DFT results

With LDA, we obtain for a sheet of Pt4Se5STe2 (remark: doubtful: it includes the strain energy of another functional's geometry) an enthalpy of mixing from the two-dimensional end members Pt<sub>2</sub>Se<sub>3</sub>Te and Pt<sub>2</sub>S<sub>3</sub>Te of the same structure type of -1.837 meV/atom.